According to r2SCAN, SiO₂ in I4̄2d, #122 (uniaxial strain ∥ [110]: +3%, transverse dimensions constant) has a total (electronic + ionic) dielectric constant of 4. Experiment gives unstrained SiO2 (amorphous) a static permittivity of 3.9 (298 K).